First-principles data

Ga2SiS [I-42d] by PET-OMat-S (machine-learned potential) => incompressibility 60 GPa
orthorhombic Nb1 Pt1 [Amm2, orthorhombic] by MACE-MPA-0 (machine-learned potential) => incompressibility 209 GPa